Computed values

HSE06 at r²SCAN's lattice predicts that a Nb–H defect pair (Nb$_{\mathrm{Zr}}$–H$_{\mathrm{i}}$) in baddeleyite (ZrO$_{2}$) (C1-symmetric defect with net charge -1) has a H–Nb bond length at the defect of 1.771 Å.
PBEsol ΔSCF on r²SCAN+rVV10 geometries gives an O atom (bonded to H and C; donating an H bond to O) of intact adsorbed HCOOH on amorphous HfO$_{2}$ with 6.7 OH groups/nm² (θ = 0.84 nm⁻²) (remark: not checked against measurements; one small patch, and a learned potential made the glass; at best metastable, as a reacted form is lower) an O 1s binding energy shift relative to O bonded to H and C in gas-phase HCOOH of -2.53 eV.
HSE06-D3(BJ) on r²SCAN+rVV10 geometries predicts that a 5-layer stack of MoS2 in AbA BcB CaC AbA CaC stacking (sites lettered from the bottom, anions in capitals) (remark: not checked against measurements) has a potential step ΔV (upper minus lower vacuum) of -103.3 mV and an out-of-plane dipole moment per unit area P_2D (positive upward) of -0.915 pC/m.
ωB97M-V//r²SCAN+rVV10 predicts that the reaction SiMe3(NMe2) → SiMe3* + NMe2* (opening one of the surface's Si-N bonds; SiMe3(NMe2) = (dimethylamino)trimethylsilane) on Si$_{3}$N$_{4}$ (amorphous, 4.3 F and 4.3 NH per nm² of surface) (simulation cell cross-section 1.16 nm²) (remark: not checked against measurements; its edge-sharing tetrahedra may be unusually reactive; one patch of a glass that a learned potential made; the slab has a lower form) has a ΔE, separated reactants → adsorbed products of -0.83 eV.
r2SCAN predicts that the polar Pca2₁ phase of ZrO$_{2}$ with 12.5 cat.% V and N on 6.25% of anion sites (zero stress, single Zr$_{28}$V$_{4}$O$_{60}$N$_{4}$ SQS, single domain, axis 1 ∥ long axis, axis 3 ∥ P (fluorite reference)) (remark: not checked against measurements; the polar phase is strongly distorted; a more distorted form of the stress-free polar phase is lower) has a 33 component of the piezoelectric strain tensor d of -2.7 pm/V, a 31 component of the piezoelectric strain tensor d of -7.2 pm/V, a 32 component of the piezoelectric strain tensor d of -0.3 pm/V, a 15 component of the piezoelectric strain tensor d of -8.4 pm/V, a 24 component of the piezoelectric strain tensor d of 12.2 pm/V and a piezoelectric strain coefficient d33,f of a laterally clamped film, along c of -4.31 pm/V.
CCSD(T)//ωB97X-D3(BJ) predicts that the gas-phase dissociative ionization e⁻ + TaMe2 → TaMe⁺ + CH3 + 2 e⁻ (remark: not checked against measurements; spin-contaminated) has a minimum energy thermochemically required for the reaction at 0 K of 9.95 eV.
r²SCAN on HSE06 geometries predicts that substitutional Fe on the Si site in α-quartz SiO$_{2}$ (charge -1, spin 5/2, about C2 symmetry, nucleus: O with 1 Si at 1.58 Å and 1 Fe at 1.83 Å, 1.83 Å from the atom with the most spin, mean of 2 alike) (remark: in a test radical the isotropic part was over 25% off the all-electron value) has an isotropic part of the ¹⁷O hyperfine tensor of -17.2 MHz and a ¹⁷O dipolar hyperfine coupling T (A∥ = a$_{iso}$ + 2T) of -1.86 MHz.
LAK on r²SCAN geometries predicts that a Ga atom (bonded to 4 O at 1.81 to 1.94 Å) in amorphous 3:2:1 indium-gallium-zinc oxide (quenched, defect-free, sample ID 1) (remark: such values missed their lab check; a learned potential made the glass) has a ⁷¹Ga quadrupolar coupling constant C_Q of -22.7 MHz.
r²SCAN + T-matrix and Boltzmann transport predicts that substitutional Co on the Al site in alpha-Al$_{2}$O$_{3}$ (R$\bar{3}$c) (direction-averaged, at a neutral defect density of 1e20 cm^-3) (remark: this method missed its lab check) has a phonon thermal conductivity at 300 K with the defect's mass mismatch but unchanged force constants of 36.0 W/(m·K) and a lattice thermal conductivity at 300 K with defect scattering from force-constant changes only of 38.3 W/(m·K).
PBEsol + Landauer transport gives RuAl (CsCl-type) Σ9[1-10](221) STGB with Cl on Al sites (3.75 solute atoms/nm²) (remark: the same calculation in r2SCAN missed its lab check on pure metals' clean boundaries; may not be converged) an impurity-induced excess boundary resistance (resistance × area) of 0.673 fΩ m², a RA of 1.49 fΩ m², an average reflection probability R of 67.3 % and a specific Landauer conductance (per unit area) of 0.4510 ×10¹⁵ S/m².
LDA predicts that layered hexagonal GaN doped with 33.3 cat% La, held flat (wz (0001) in-plane lattice, ε$_{∥}$ = +2%, 1 SQS, Ga$_{32}$La$_{16}$N$_{48}$) (remark: not checked against measurements) has a unit-cell parameter a of 3.462 Å and a lattice constant c of 5.543 Å.
r2SCAN gives a Ga atom (bonded to 4 O; 3.43 Å from the defect) at an O vacancy holding one H (charge +1; as H on metal; the missing O was bonded to 1 In, 1 Ga and 2 Zn; nearest metals Ga at 1.7 Å, Zn at 2.1 Å, Zn at 2.3 Å, In at 2.8 Å and Ga at 3.5 Å) in amorphous 1:3:2 indium-gallium-zinc oxide (remark: not checked against measurements; a learned potential made the glass; without the cell's charged background, about 0.2 eV higher per unit of positive charge; with the core hole its sign may differ) an initial-state contribution to the Ga 1s binding energy shift from the average over Ga atoms in the defect-free film of 0.01 eV and a ΔE$_{B}$(Ga 1s, initial state) with respect to the same site in the defect-free cell of 0.03 eV.
ωB97X-D3(BJ) gives gaseous Ti(O)H2⁺ (doublet, rearranged, cation of: dihydridooxotitanium) a harmonic vibrational wavenumber (mode 1 of 6, in increasing order) of 318 cm⁻¹, a harmonic vibrational wavenumber (mode 2 of 6, in increasing order) of 407 cm⁻¹, a harmonic vibrational wavenumber (mode 3 of 6, in increasing order) of 423 cm⁻¹, a harmonic vibrational wavenumber (mode 4 of 6, in increasing order) of 925 cm⁻¹, a harmonic vibrational wavenumber (mode 5 of 6, in increasing order) of 1857 cm⁻¹ and a harmonic vibrational wavenumber (mode 6 of 6, in increasing order) of 3858 cm⁻¹.
r2SCAN predicts that an In atom (bonded to 6 O at 2.10 to 2.51 Å) in amorphous In-Ga-Zn oxide (In:Ga:Zn = 3:1:1) (defect-free, quenched sample 4) (remark: such values missed their lab check, which had only other elements; a learned potential made the glass) has a ¹¹⁵In quadrupolar coupling constant C_Q of 184 MHz and an asymmetry parameter of the nuclear quadrupole interaction of 0.50.
harmonic transition-state theory on RPBE//rev-vdW-DF2 predicts that SiCl$_{2}$(CH$_{3}$)$_{2}$* → SiCl$_{2}$CH$_{3}$* + CH$_{3}$* on Ir(111) (remark: a lower path, on which other bonds change too, may exist; further bonds break past the saddle; the reactant is unbound in this method, so this means little) has a 200 °C forward rate constant, log10(k/s⁻¹) of -4.8, a 300 °C forward rate constant, log10(k/s⁻¹) of -2.0 and a 400 °C forward rate constant, log10(k/s⁻¹) of 0.0.
ωB97M-V//ωB97X-D3(BJ) gives the gas-phase dissociative electron attachment e⁻ + WF6(PMe3) → WF5(PMe3) + F⁻ (remark: not checked against measurements) a minimum energy thermochemically required for the reaction at 0 K of 0.56 eV.
ωB97M-V//ωB97X-D3(BJ) gives gaseous GeI2 (name: diiodogermylene) a proportion of I 5p character in the vertically ionised molecular orbital of 66 %, a proportion of Ge 4p character in the vertically ionised molecular orbital of 17 %, a proportion of Ge 4s character in the vertically ionised molecular orbital of 15 % and an RMS radius of the orbital vacated by vertical ionization of 2.4 Å.
RPBE//rev-vdW-DF2 predicts that the loss of one H atom from adsorbed CH$_{3}$CH to the Ru(0001) surface, leaving CH$_{3}$C* and H* (remark: not checked against measurements) has a reaction energy E$_{rxn}$, non-interacting separate adsorbates of -0.69 eV.
r²SCAN ΔSCF on r²SCAN+rVV10 geometries gives a surface Cu atom (bonded to 9 Cu, and to C of the adsorbate; 0.1 Å above the adsorbate-free surface's top heavy atom; one of 2 alike) beside intact adsorbed C2F4 on bare (111)-oriented copper surface (θ = 1.14 nm⁻²) (remark: its lab check passed, but had no case like this) an E$_{B}$(Cu 2p3/2) (E$_{F}$ = 0, calibrated to one experimental line) of 932.85 eV, a Cu 2p3/2 chemical shift referenced to the substrate's own Cu 2p3/2 line of 0.05 eV, an initial-state contribution to the Cu 2p3/2 core-level shift relative to the substrate peak of 0.35 eV and a relaxation contribution to the Cu 2p3/2 chemical shift with respect to the substrate peak of -0.30 eV.
B2GP-PLYP-D3(BJ)//ωB97X-D3(BJ) predicts that the gas-phase dissociative electron attachment e⁻ + InMe(OEt) → InMe⁻ + OEt (remark: not checked against measurements; a structure keeps a stray imaginary mode) has a minimum energy thermochemically required for the reaction at 0 K of 1.73 eV.
r²SCAN+rVV10 on rev-vdW-DF2 geometries predicts that an ordered monolayer of the carboxylic acid C13H10O2 (R-COOH → RCOO* + ½ H2, R = biphenyl-4-yl) on bare (110)-oriented tungsten surface (remark: not checked against measurements; a small difference, which magnifies errors) has an energy change per molecule added on taking the packing density from 4.04 to 4.72 per nm² (negative if energy is released) of -3.3 eV.
ωB97M-V//ωB97X-D3(BJ) gives the gas-phase ion-pair formation e⁻ + Zn(Me-amd)2 → Zn(Me-amd)⁺ + Me-amd⁻ + e⁻ (Me-amd: N,N'-dimethylacetamidinato) (remark: not checked against measurements) a minimum energy thermochemically required for the reaction at 0 K of 8.56 eV.
r²SCAN+rVV10 gives Mo(CO)6 adsorbed on a full inhibitor layer of 2,2,6,6-tetramethyl-3,5-heptanedione (enol) (bound by Hthd → C11H19O2* + ½ H2; 1.3 per nm²), less one molecule per cell, on Mo (110), bare (simulation cell cross-section 1.54 nm²) (remark: the adsorbed molecule has taken so much charge that it has all but reacted) a d$_{min}$(C_molecule–Mo_surface) of 2.02 Å, a precursor Mo height relative to the top of the undisturbed layer (highest heavy atom) of -2.1 Å and a net charge of the adsorbed molecule by Bader charge analysis of -3.71 e.
RPBE ΔSCF on r²SCAN+rVV10 geometries gives a C atom (in C4H10Al; bonded to 2 H, C and Al, and to Ni of the surface) of reacted AlEt3 (split into C4H10Al (on Ni) and C2H5 (on Si)) on bare NiSi(010), in the setting Pnma, whose b is the shortest axis (coverage 0.89 per nm²) (remark: its lab check passed, but had no case like this; the thin slab distorts; the surface is metastable, as it has a lower form; other products may be lower) an E$_{B}$(C 1s) (E$_{F}$ = 0, calibrated to one experimental line) of 283.74 eV.